wurtzite AlN (space group P63mc), Bi on Al's site, neutral
functional: PBEsol
distance from Bi to N (the 3 nearest N): 2.21 Å
stretching force constant between Bi and N (the 3 nearest N): 10.4 eV/Å²
distance from Bi to N (the 4th nearest N): 2.44 Å
stretching force constant between Bi and N (the 4th nearest N): 3.4 eV/Å²

hexagonal gallium nitride, Bi_Ga, neutral
functional: r2SCAN
distance from Bi to N (the 3 nearest N): 2.27 Å
stretching force constant between Bi and N (the 3 nearest N): 8.6 eV/Å²
distance from Bi to N (the 4th nearest N): 2.31 Å
stretching force constant between Bi and N (the 4th nearest N): 6.8 eV/Å²